Simulation summary

* (Gd, Ta)-codoped t-ZrO2 (P42/nmc) with dopants on 3.12% and 3.12% of cation sites, respectively, zero stress, one Zr30GdTaO64 special quasirandom structure (SQS): HSE06 on r2SCAN+rVV10 geometries (remark: not checked against measurements; 4f levels left out) highest occupied energy level vs. that of the polar Pca2_1 polymorph, aligned on the anions -0.18 eV, CBO with respect to the polar Pca21 phase, aligned at the anions 0.14 eV
* tetragonal (P42/nmc) Hf0.75Zr0.25O2 with uncompensated vacancies on 3.12% of the O sites, stress-free, one quasi-random Hf24Zr8O62 cell: HSE06 on r2SCAN+rVV10 geometries (remark: not checked against measurements) highest occupied energy level vs. that of the polar Pca2_1 polymorph, aligned on the anions 0.41 eV, CBO with respect to the polar Pca21 phase, aligned at the anions -0.07 eV
* t-HfO2 (space group P42/nmc) co-doped with 3.12% La and 3.12% Gd on cation sites plus 1.56% compensating V_O per O site, zero stress, one Hf30LaGdO63 special quasirandom structure (SQS): HSE06 on r2SCAN+rVV10 geometries (remark: not checked against measurements; the tetragonal cell is distorted, and is tetragonal only on average; 4f levels left out) highest occupied energy level vs. that of the polar Pca2_1 polymorph, aligned on the anions -0.04 eV, CBO with respect to the polar Pca21 phase, aligned at the anions 0.83 eV
* (La, Ta):ZrO2, antipolar orthorhombic Pbca, La/(all cations) = 3.12%, Ta/(all cations) = 3.12%, zero stress, one Zr30LaTaO64 special quasirandom structure (SQS): HSE06 on r2SCAN+rVV10 geometries (remark: not checked against measurements) highest occupied energy level vs. that of the polar Pca2_1 polymorph, aligned on the anions -0.06 eV, CBO with respect to the polar Pca21 phase, aligned at the anions -0.11 eV
* orthorhombic Pbca (antipolar) ZrO2 doped with Mo at a 12.5% cation-site fraction, charge balanced by cation vacancies at a 6.25% cation-site fraction, zero stress, one Zr26Mo4O64 special quasirandom structure (SQS): HSE06 on r2SCAN+rVV10 geometries (remark: not checked against measurements) highest occupied energy level vs. that of the polar Pca2_1 polymorph, aligned on the anions -0.01 eV, CBO with respect to the polar Pca21 phase, aligned at the anions -0.61 eV
* ZrO2 in the tetragonal P42/nmc structure with Dy replacing 12.5% of the cations, charge-balanced by vacancies on 3.12% of the O sites, zero stress, one Zr28Dy4O62 special quasirandom structure (SQS): HSE06 on r2SCAN+rVV10 geometries (remark: not checked against measurements; a more distorted form of the stress-free polar phase is lower; 4f levels left out) highest occupied energy level vs. that of the polar Pca2_1 polymorph, aligned on the anions -0.04 eV, CBO with respect to the polar Pca21 phase, aligned at the anions 0.55 eV
* P21/c monoclinic phase of HfO2 with Be dopants at 3.12% of cation sites and charge-neutralizing O vacancies at 1.56% of sites, zero stress, one Hf31BeO63 special quasirandom structure (SQS): HSE06 on r2SCAN+rVV10 geometries (remark: not checked against measurements) highest occupied energy level vs. that of the polar Pca2_1 polymorph, aligned on the anions 0.04 eV, CBO with respect to the polar Pca21 phase, aligned at the anions 0.03 eV
* (Sc, Nb)-codoped t-ZrO2 (P42/nmc) with dopants on 6.25% and 6.25% of cation sites, respectively, zero stress, one Zr28Sc2Nb2O64 special quasirandom structure (SQS): HSE06 on r2SCAN+rVV10 geometries (remark: not checked against measurements) highest occupied energy level vs. that of the polar Pca2_1 polymorph, aligned on the anions -0.17 eV, CBO with respect to the polar Pca21 phase, aligned at the anions 0.02 eV